quartz (SiO2) (P3221), copper substitutional on silicon, charge +1, spin 2, about C2 symmetry, nucleus: O with 2 Si at 1.59 to 1.63 Å, 4.29 Å from the atom with the most spin, mean of 2 alike by PBEsol on HSE06 geometries (remark: a lower, rearranged state exists) -> isotropic ¹⁷O hyperfine coupling a -0.18 MHz, axial ¹⁷O hyperfine coupling b (A∥ = a + 2b) -2.98 MHz, quadrupole coupling eQVzz/h of ¹⁷O -4.69 MHz, net spin on the atom (in its Voronoi cell) 0.081 electrons
HfO2 (Pca21), vacancy of Hf next to a vacancy of O, charge -1, spin 1/2, on the O site with 3 Hf at a mean 2.10 Å, about C1 symmetry, nucleus: O with 3 Hf at 2.06 to 2.21 Å and 1 O at 2.22 Å, 2.22 Å from the atom with the most spin by PBEsol on HSE06 geometries (remark: this charge is never the stable one; the electron may be partly the host's own) -> isotropic ¹⁷O hyperfine coupling a -36.9 MHz, axial ¹⁷O hyperfine coupling b (A∥ = a + 2b) -48.3 MHz, quadrupole coupling eQVzz/h of ¹⁷O -4.22 MHz, net spin on the atom (in its Voronoi cell) 0.308 electrons
α-Al2O3, pair made of a nitrogen substitutional on oxygen and the aluminum vacancy, charge -3, spin 1/2, about C1 symmetry, nucleus: O with 3 Al at 1.76 to 1.85 Å, 2.7 Å from the atom with the most spin by PBEsol on HSE06 geometries -> isotropic ¹⁷O hyperfine coupling a -7.72 MHz, axial ¹⁷O hyperfine coupling b (A∥ = a + 2b) -3.55 MHz, quadrupole coupling eQVzz/h of ¹⁷O 3.25 MHz, net spin on the atom (in its Voronoi cell) 0.021 electrons
monoclinic ZrO2, titanium substitutional on zirconium, charge +1, spin 1/2, about C1 symmetry, nucleus: O with 3 Zr at 2.16 to 2.24 Å and 1 Ti at 2.29 Å, 2.85 Å from the atom with the most spin by PBEsol on HSE06 geometries (remark: a lower, rearranged state exists) -> isotropic ¹⁷O hyperfine coupling a -0.98 MHz, axial ¹⁷O hyperfine coupling b (A∥ = a + 2b) -2.99 MHz, quadrupole coupling eQVzz/h of ¹⁷O -1.49 MHz, net spin on the atom (in its Voronoi cell) 0.017 electrons
anatase TiO2 (I41/amd), titanium vacancy, charge 0, spin 1, about C1 symmetry, nucleus: O with 1 O at 1.21 Å, part of the defect and with the most spin by PBEsol on HSE06 geometries (remark: the state is in doubt) -> isotropic ¹⁷O hyperfine coupling a -13.7 MHz, axial ¹⁷O hyperfine coupling b (A∥ = a + 2b) 44.1 MHz, quadrupole coupling eQVzz/h of ¹⁷O -8.74 MHz, net spin on the atom (in its Voronoi cell) 0.975 electrons